Calculated properties

## Ga4SSeTe4 (space group R3m)
r2SCAN+rVV10 results
density: 5.989 g/cm3
nearest-neighbor distance averaged over all atoms: 2.676 Å
lattice parameter a: 3.841 Å
lattice parameter c: 58.61 Å
mean distance d_avg of the 6 nearest atoms from the Ga site: 2.741 Å

## FeIrPdMn (space group I-4m2)
DFT-PBEsol results
density: 12.91 g/cm3
nearest-neighbor distance averaged over all atoms: 2.619 Å
lattice parameter a: 3.851 Å
lattice parameter c: 7.101 Å
mean distance d_avg of the 12 nearest atoms from the Ir site: 2.654 Å

## CrInTe₄ (space group #10)
DFT-PBEsol results
density: 6.897 g/cm3
nearest-neighbor distance averaged over all atoms: 2.701 Å
lattice parameter a: 5.761 Å
b: 3.842 Å
lattice parameter c: 7.431 Å
conventional-cell β: 97.56 degrees

## FeP₂PdSr (space group #22)
DFT-PBEsol results
density: 5.853 g/cm3
nearest-neighbor distance averaged over all atoms: 2.508 Å
lattice parameter a: 5.612 Å
b: 5.616 Å
lattice parameter c: 11.23 Å
mean distance d_avg of the 4 nearest atoms from the P site: 2.330 Å